First-principles data

orthorhombic Al6TaTi in Cmmm, orthorhombic, neutral missing tantalum atom, 32-atom cell by DFT-PBEsol -> density of states N(E) averaged over approximately EF ± 0.4 eV 0.337 states/eV per atom
Ga2AlInO6 in R3 by SevenNet-0+D3(BJ) (machine-learned potential) -> E_form -2.14 eV atom⁻¹
monoclinic Ge6S3Se5Sn2 in Pm, monoclinic, isolated sheet, 2 layers by rev-vdW-DF2 (remark: doubtful) -> energy of cleavage 0.42 J/m²
theta-Al2O3 by DFT-PBEsol -> minimum nearest-neighbour distance 1.769 Å
1T-HfS2, isolated sheet, 2 layers by DFT-r2SCAN -> orientationally averaged effective hole mass (harmonic average) 0.272 m_0
hexagonal TaTe2 in P63/mmc, hexagonal, isolated sheet, 1 layer by DFT-PBE -> density of states N(E) averaged over approximately EF ± 0.2 eV 1.011 states/eV per atom
Li2TaNbO6 in R3, Hg substituting for Li (site 2 of 2), 1 in 8 by DFT-PBE (remark: doubtful: it includes the strain energy of another functional's geometry) -> substitution energy E_sub 5.87 eV
hexagonal NbSe2 in P63/mmc, hexagonal, isolated sheet, 4 layers by optB88-vdW -> energy of cleavage 0.47 J/m²
Sb2SnTe4, isolated sheet by PBE+D3 -> valence band maximum below the vacuum level 4.78 eV
Bi4Sb3As in R3m by PET-OMAD-S (machine-learned potential) -> average volume per atom 31.3 Å^3/atom
BiSbTe3, neutral bismuth antisite on the tellurium site (next to 3 Bi and 3 Sb) in a sheet, 20-atom cell, from the pure elements by PBE+D3(BJ) (remark: doubtful: it includes the strain energy of another functional's geometry) -> formation enthalpy 1.37 eV
CdTe, neutral missing cadmium atom, 32-atom cell by DFT (LDA) -> calculated largest spacing between adjacent energy levels near the Fermi level 0.784 eV, calculated ε(lowest unoccupied) − ε(highest occupied) 0.000 eV; vs measured: undoped CdTe (F-43m): band gap 1.5 eV (bulk)
cubic Ge2Ru(111) surface in Fm-3m, cubic, 13.5 Å film by MACE-MPA-0 (machine-learned potential) -> E_surf 0.58 J/m²
rhombohedral CdHgSTe(11-20) surface in R3m, rhombohedral, 4.5 Å film by PET-OMAD-S (machine-learned potential) -> E_surf 0.16 J/m²
monoclinic Si2TiZr in P21/m, monoclinic by DFT-PBEsol -> average volume per atom 16.0 Å^3/atom
monoclinic GaLiO4Si in C2/m, monoclinic, neutral missing oxygen atom (4-fold site), 28-atom cell by DFT-r2SCAN -> calculated largest spacing between adjacent energy levels near the Fermi level 3.216 eV, calculated ε(lowest unoccupied) − ε(highest occupied) 3.216 eV